- B1 magnesium oxide, Li_Mg center, charge 0, spin 1/2, about C4v symmetry, nucleus: Mg with 6 O at 2.01 to 2.21 Å, 2.21 Å from the atom with the most spin: r2SCAN on HSE06 geometries (remark: HSE06, which gave the structure, may spread the hole too far; the isotropic part lacks core polarization) isotropic ²⁵Mg hyperfine coupling a 3.61 MHz, axial ²⁵Mg hyperfine coupling b (A∥ = a + 2b) -0.42 MHz